Computed values

* CdIn4P4S (R3m): PET-OMAD-S (machine-learned potential) formation energy -0.28 eV/atom
* tetragonal Pt2CuAl (P4/mmm): optB88-vdW density of states within about 0.2 eV of the Fermi level 0.194 states/eV per atom, mean Fermi velocity 6.077 10⁵ m/s
* cubic ScPdCuZn (F-43m): r2SCAN volume 15.2 Å³/atom
* Cd2Zn3O5 (Cm), +2.4% uniaxial strain along [100]: HSE06 calculated smallest direct gap 1.599 eV, energy relative to the unstrained cell 3.268 meV/atom, uniaxial stress, positive in tension 3.294 GPa [observed: Cd0.4Zn0.6O (alloy, wurtzite, P63mc): optical gap 2.95 eV (direct, electrodeposited polycrystalline film, optical transmission)]